Calculated properties

According to optB86b-vdW, an 8-layer stack of H-MoTe2 in AbA BcB CaC AbA BcB CaC AbA BcB stacking (anion positions in capital letters, lowest atomic plane first) (remark: not checked against measurements) has a vertical distance between the adjacent surface atomic planes of layers 7 and 8, counted from the bottom of 3.450 Å.
According to LDA, 8-layer 3R-WS₂ (AbA BcB CaC AbA BcB CaC AbA BcB) (anion positions in capital letters, lowest atomic plane first) (remark: not checked against measurements) has a vertical distance between the adjacent surface atomic planes of layers 7 and 8, counted from the bottom of 2.938 Å.